[r2SCAN+rVV10] Zn2Al3Sb3Te2 (C2, no. 5): modulus of rigidity = 28 GPa, Young's modulus = 72 GPa
[r2SCAN] Li18CaMg2Hf6Zr6N24 (C2/m, no. 12): modulus of rigidity = 107 GPa, Young's modulus = 258 GPa